Calculated properties

| Compound | Space group | System | Functional | Remark | Result |
|---|---|---|---|---|---|
| BiMgCa | I4/mmm | - | LDA | - | D(E) averaged from about 0.2 eV below to about 0.2 eV above EF 0.237 states/eV per atom |
| La8Al2Ge | C2/m | (010) surface, 7.8 Å film | r2SCAN+SOC | - | D(E) averaged from about 0.2 eV below to about 0.2 eV above EF 1.111 states/eV per atom |
| BaSrZnAl | R3m | (11-20) surface, 8.9 Å film | HSE06 | - | D(E) averaged from about 0.2 eV below to about 0.2 eV above EF 0.912 states/eV per atom |
| Au5Pd4 | I4/mmm | - | LDA | - | D(E) averaged from about 0.2 eV below to about 0.2 eV above EF 0.533 states/eV per atom |
| Ti2CAs | R-3m | (11-20)-oriented surface, d_slab = 9.5 Å | HSE06 | - | D(E) averaged from about 0.2 eV below to about 0.2 eV above EF 0.333 states/eV per atom |
| Au8Sb | - | (110)-oriented film, roughly 13 angstroms thick | r²SCAN | - | D(E) averaged from about 0.2 eV below to about 0.2 eV above EF 0.370 states/eV per atom |
| MnPrGe | P4/nmm | (100)-oriented surface, d_slab = 4.0 Å | r²SCAN | doubtful: the cell isn't fully relaxed | D(E) averaged from about 0.2 eV below to about 0.2 eV above EF 1.944 states/eV per atom; spin polarisation in the vicinity of the Fermi level 61.51 %; highest spin moment of any atom 4.220 Bohr magnetons |
| PdPtZr6 | I4/mmm | - | r²SCAN | - | D(E) averaged from about 0.2 eV below to about 0.2 eV above EF 0.754 states/eV per atom |
| Y2TeSe | P4mm | (110)-oriented surface, d_slab = 11.6 Å | HSE06 | - | D(E) averaged from about 0.2 eV below to about 0.2 eV above EF 0.452 states/eV per atom |
| TiNi | Pnma | - | mBEEF | - | D(E) averaged from about 0.2 eV below to about 0.2 eV above EF 0.805 states/eV per atom |
| TiHf4C5 | I4/m | - | HSE06 | - | D(E) averaged from about 0.2 eV below to about 0.2 eV above EF 0.095 states/eV per atom |
| Cu8Au2Si | - | (100)-oriented film, slab thickness of about 13 Å, indexed in the ordered cell, Au atoms nearest the surface replaced with Li | WC | - | D(E) averaged from about 0.2 eV below to about 0.2 eV above EF 0.313 states/eV per atom |
| ZnNiTi4 | P4/mmm | (101)-oriented surface, d_slab = 11.4 Å | HSE06 | - | D(E) averaged from about 0.2 eV below to about 0.2 eV above EF 0.544 states/eV per atom |
| FeRu2V5 | I4/mmm | (100)-oriented surface, d_slab = 10.3 Å | HISS | - | D(E) averaged from about 0.2 eV below to about 0.2 eV above EF 0.502 states/eV per atom |
| Zr8N3O2 | C2/m | (110)-oriented surface, d_slab = 5.5 Å | WC | - | D(E) averaged from about 0.2 eV below to about 0.2 eV above EF 0.874 states/eV per atom |
| NiAuSn6 | R-3 | (10-10) surface, 3.7 Å film | r²SCAN | doubtful | D(E) averaged from about 0.2 eV below to about 0.2 eV above EF 0.364 states/eV per atom |
| SnY2N | R-3m | (11-20)-oriented surface, d_slab = 3.5 Å | r²SCAN | - | D(E) averaged from about 0.2 eV below to about 0.2 eV above EF 0.447 states/eV per atom |
| Pd2IrTe6 | P-31m | - | HISS | - | D(E) averaged from about 0.2 eV below to about 0.2 eV above EF 0.241 states/eV per atom |
| Y3Co2Ni | P4/mmm | (110) surface, 4.7 Å film | r²SCAN | doubtful | D(E) averaged from about 0.2 eV below to about 0.2 eV above EF 0.632 states/eV per atom |
| tetragonal GeP | I4mm | - | BEEF-vdW | - | D(E) averaged from about 0.2 eV below to about 0.2 eV above EF 0.208 states/eV per atom; mean magnitude of the group velocity on the Fermi surface 14.47 10⁵ m/s |
| W5Ta4 | P-3m1 | - | BLYP | - | D(E) averaged from about 0.2 eV below to about 0.2 eV above EF 0.563 states/eV per atom |
| TiMo2 | I4/mmm | (110) surface, 11.0 Å film | MVS | - | D(E) averaged from about 0.2 eV below to about 0.2 eV above EF 0.796 states/eV per atom |
| FeLa | R-3m | - | GGA-PBEsol | - | D(E) averaged from about 0.2 eV below to about 0.2 eV above EF 1.041 states/eV per atom; mean magnitude of the group velocity on the Fermi surface 2.564 10⁵ m/s; spin polarisation in the vicinity of the Fermi level 2.00 %; isotropic shear modulus μ (Hill approximation) 8.82 GPa; E_Hill 24.03 GPa; elastic tensor component C11 95.03 GPa |
| Ag2Mg5Ca | Immm | (100)-oriented surface, d_slab = 9.0 Å | AM05 | - | D(E) averaged from about 0.2 eV below to about 0.2 eV above EF 0.589 states/eV per atom |